{"compound": "amorphous mixed oxide of indium, gallium and zinc in the atomic proportions 10:1:1", "system": "O atom (bonded to 4 In; 2.84 Å from the defect) at an O vacancy with one H 3.1 Å away (charge -1; as H on metal; the missing O was bonded to 4 In; the metals nearest to the vacant site are In at 1.7 Å, In at 1.9 Å, In at 2.2 Å, In at 3.1 Å and In at 3.7 Å)", "method": "DFT-r2SCAN", "remark": "not checked against measurements; a learned potential made the glass; it may ionize in a larger cell; metals trap two of the electrons, and in HSE06 such forms are almost never as stable as charge +1; without the cell's charged background, about 0.2 eV higher per unit of positive charge; with the core hole its sign may differ", "initial-state O 1s binding-energy shift (relative to its element's mean in the defect-free film) [eV]": 0.32, "initial-state O 1s binding-energy shift (relative to the same atom without the defect) [eV]": -0.10}